DFT results

Calculations on the gas-phase ligand exchange VOCl3 + SiH3N(CH3)2 → VO(N(CH3)2)Cl2 + SiH3Cl with transition-state theory with Eckart tunneling on PBE0-D3(BJ)//ωB97X-D3(BJ) (remark: not checked against measurements) yield a log10 of the bimolecular rate constant in cm³/(molecule·s) at 100 °C (high-pressure limit) of -19.2, a log10 of the bimolecular rate constant in cm³/(molecule·s) at 200 °C (high-pressure limit) of -18.6, a log10 of the bimolecular rate constant in cm³/(molecule·s) at 300 °C (high-pressure limit) of -18.1 and a log10 of the bimolecular rate constant in cm³/(molecule·s) at 400 °C (high-pressure limit) of -17.8.

With transition-state theory with Eckart tunneling on r2SCAN-D4//ωB97X-D3(BJ), we obtain for the gas-phase protolysis Ti(N(CH3)2)2Cl2 + HCl → Ti(N(CH3)2)Cl3 + HN(CH3)2 (remark: the same calculation in ωB97M-V missed its lab check on rates; overstated, as the saddle lies below the reactants) a log10 of the bimolecular rate constant in cm³/(molecule·s) at 100 °C (high-pressure limit) of -10.2, a log10 of the bimolecular rate constant in cm³/(molecule·s) at 200 °C (high-pressure limit) of -10.8, a log10 of the bimolecular rate constant in cm³/(molecule·s) at 300 °C (high-pressure limit) of -11.2 and a log10 of the bimolecular rate constant in cm³/(molecule·s) at 400 °C (high-pressure limit) of -11.5.